Calculated properties

At the r2SCAN level, Hf6CoGa2 in P-62m (at 8 GPa) shows a cell volume per atom of 17.9 Å³/atom. At the PBEsol level, Cr4Zn2CAs in P-3m1 shows a cell volume per atom of 11.9 Å³/atom. At the PBEsol level, Mn2NiSi in I4/mmm shows a B_0 of 230 GPa. At the revTPSS level, ScNiAl2 in Cmcm shows a density of states within about 0.2 eV of the Fermi energy of 0.430 states/eV per atom. At the optB88-vdW level, silica (SiO2) in P6222 (remark: doubtful) shows a directionally averaged hole effective mass (harmonic mean) of 2.640 m_e. At the PBEsol level, Ti3MoRu3Co in P4mm (remark: without LO-TO splitting) shows a highest Γ-point phonon frequency of 350 cm-1. At the PBEsol+SOC level, TiAg in Pm-3m shows a density of states within about 0.2 eV of the Fermi energy of 0.985 states/eV per atom, a largest local magnetic moment (spin contribution) of 0.673 μB, a maximum absolute local orbital moment of 0.003 μB and an E − E(P4/mmm) of 71.90 meV per atom. At the PBEsol level, CsHgZnSe2 in Cmme shows a cell volume per atom of 31.2 Å³/atom. According to SevenNet-l3i5 (machine-learned potential), Sr2Au3AlPb4 in P-4m2 has a lowest Γ-point phonon frequency excluding acoustic modes (imaginary reported as negative) of -43.49 cm-1. According to LAK, AcMnTeO6 in P-31m (remark: not the ground state) has a magnetic moment of 0.33 μ_B/atom. According to optB86b-vdW, lanthanum titanium trioxide (LaTiO3) in Imma (on the lattice of LaGaO3) has a density of states within about 0.2 eV of the Fermi energy of 0.440 states/eV per atom. According to HISS, ZrRuCoMg in F-43m (on the lattice of ZrRuCoAl) has a spin polarization P close to the Fermi level of -72.36 % and a largest local magnetic moment (spin contribution) of 1.606 μB. According to PBEsol, SrCaO2 in P-3m1 (P-3m1 order with 25% unlike pairs) has a cell volume per atom of 15.0 Å³/atom. According to r2SCAN, MoWO6 in P4mm (-1.6% uniaxial strain along [110]) has an a-axis length of 5.249 Å, a c-axis length of 4.056 Å, a crystallographic density D_x of 5.584 g/cm³, a nearest-neighbor distance averaged over all atoms of 1.802 Å, a shortest Mo–neighbor distance in the first coordination shell of 1.704 Å and a first-shell Mo bond distance (max.) of 1.902 Å. At the PBEsol level, Cd2TiO4 in P4322 (remark: doubtful) shows a directionally averaged hole effective mass (harmonic mean) of 1.280 m_e. At the r2SCAN level, ZrMn2Pd9 in P4/mmm (+1.2% uniaxial strain along [100]) shows a magnetic moment of 0.77 μ_B/atom.